trigonal Ni5Ga6 (space group P-3m1) by DFT (r2SCAN) -> specific surface energy of the easiest face in its most favourable termination 1.22 J m-2, work function of the most stable termination of the lowest-energy surface 4.66 eV
monoclinic Pd5B2 (space group C2/c), (310) surface plane by DFT (r2SCAN) -> E_vac − E_F 4.89 eV
wulfenite (lead molybdate) by r²SCAN+rVV10 -> compression modulus 80 GPa; vs experiment: bulk modulus 64 GPa (scheelite type, high-pressure unit-cell compression)
orthorhombic Sr2Ga2O5 (space group Pbca) by hybrid DFT (HSE06) -> calculated direct band gap 4.82 eV, calculated E_g (with SOC) 4.82 eV
triclinic Bi14MoO24 (space group P1) by derived from HSE06, and from the study of self-trapping (r²SCAN, with the carrier's self-interaction removed), with any spin-orbit correction -> calculated bandgap with any SOC correction, minus the depth of the hole polaron level 2.06 eV
monoclinic Ba2SiTe2S2 (space group P21/m) by hybrid DFT (HSE06) -> calculated direct band gap 2.14 eV, calculated E_g (with SOC) 2.06 eV
Th5Pb3 (space group P63/mcm), (11-22) surface by DFT (r2SCAN) -> E_vac − E_F 3.37 eV
HfZr2Ni4Sb4 (space group P-42m) by DFT (r2SCAN) -> crystallographic density D_x 8.14 g/cm3, energy relative to the most stable decomposition products 24 meV/atom, cohesive energy (E_coh) 4.92 eV atom⁻¹